Simulation summary

[PBEsol on rescaled r2SCAN geometries] cubic gold (Au) in Fm-3m, freestanding NW (wire axis ∥ [110], D = 2.3 nm), 69 atoms per period (remark: this method missed its lab check on elements' work functions): WF = 5.22 eV
[r²SCAN] cubic tantalum nitride (TaN) in Fm-3m, substrate-free layer, 1.76 nm thick, parallel to the (100) plane, number of atomic layers N = 8 (remark: this method missed its lab check on elements' work functions): WF = 3.04 eV
[RPBE//r2SCAN+rVV10] bare Ir(100) following fluorine adsorption, 0.9 × 10¹⁴ cm⁻² F added, 1.18 nm² surface cell (remark: r2SCAN+rVV10 missed its lab check on level shifts): surface work function = 5.49 eV, work function shift with respect to the unmodified surface = 0.09 eV